Simulation summary

Within HSE03, a neutral Sc-on-Al antisite in Sc2Pt3Al in R-3m (24-atom cell) is found to have a N(E) within ~0.4 eV of EF of 0.440 states/eV per atom.

Within HSE06+D3(BJ), a two-dimensional crystal of GdSI in Pmmn (1 ML) is found to have a valence band maximum below the vacuum level of 7.27 eV.

TiCu3O4 in P2/m was studied in HLE16, where its calculated gap between the highest occupied and lowest unoccupied levels equals 0.000 eV.

Co3NiSi8 in C2/m was studied in TM, where its N(E) within ~0.4 eV of EF equals 0.273 states/eV per atom.

Within rVV10, FeGeOSe in Pca2_1 (remark: not the ground state) is found to have a maximum spin magnetic moment on a single atom of 3.244 μB.

Within PBEsol+DMFT, the (110) Sc2RuNi surface in Fm-3m (slab thickness = 4.4 Å) is found to have a largest persistent d-electron local moment in the paramagnet of 0.078 μB, an instantaneous d-shell moment (maximum over sites) of 1.439 μB and a mass enhancement factor of 1.101.

A neutral Cr-on-Co antisite in CrCoAl5 in P4/mmm (28-atom cell) was studied in r2SCAN meta-GGA, where its avg. 1NN radial relaxation around the defect (+ outward, − inward) equals 0.053 Å and its maximum atomic displacement in the host lattice equals 0.064 Å.

In2Al2GaP4As in Imm2 was studied in r2SCAN meta-GGA, where its hole effective mass (harmonic mean over directions) equals 0.343 m₀ and its formation energy referenced to the Imm2 phases of In2Al3P4As and In2Ga3P4As equals -3.105 meV per atom.